Within r²SCAN, rhombohedral Al2O3 (aluminum(III) oxide) (R-3c, no. 167) (corundum-type structure, in compression along [0001], other stresses relaxed) (remark: past the first instability in r2SCAN) is found to have a shortest Al–O bond length at peak stress among bonds present in the unstrained crystal of 1.87 Å and a largest separation of initially neighbouring aluminum and oxygen atoms at the highest stress reached of 1.92 Å.